Computed values

RPBE gives the (101̄0) Ti₂SiC surface (space group P6₃/mmc) an adsorption energy of H by RPBE of 0.029 eV.
r²SCAN+rVV10 gives Hf₃Fe₂Si₃ (space group Cmcm) a density of 9.94 g/cm³, an energy above competing phases of 26 meV/atom, a cohesive energy of 6.27 eV/atom and a states at Fermi level of 0.42 per eV per atom.